Computed values

We ran r2SCAN+rVV10 + harmonic transition-state theory on rescaled r2SCAN geometries and vibrations on interstitial O (O<sub>i</sub>) diffusion in rhenium [P6<sub>3</sub>/mmc] (in the slowest direction, within the (001) plane) (remark: the same calculation in r2SCAN missed its lab check on diffusivities; reaching this path from the most stable site may cost more) and found that its log₁₀[D(100 °C)/(m² s⁻¹)] is -26.6, its log₁₀[D(400 °C)/(m² s⁻¹)] is -17.5, its log₁₀[D(800 °C)/(m² s⁻¹)] is -13.2, its effective activation energy of diffusivity, −k<sub>B</sub> d(ln D)/d(1/T), at 400 °C is 1.52 eV and its log10 D<sub>0</sub> (D<sub>0</sub> in m²/s, T = 400 °C) is -6.1.